| crystal | symmetry | method | result | lab value |
|---|---|---|---|---|
| HLuSiTi | P4/nmm, No. 129 | DFT (r2SCAN) | max. atomic moment 0.66 Bohr magnetons; magnetisation μ0M 0.17 T; absolute spin polarisation at the Fermi level 9 %; energy by which FM order is favored over the best competing order 6 meV per magnetic atom | - |
| Cd₂Na | Fd3̄m, No. 227 | DFT (LDA) | heat of formation -0.1 eV/atom | Cd2Na (γ): formation enthalpy -35 kJ/mol |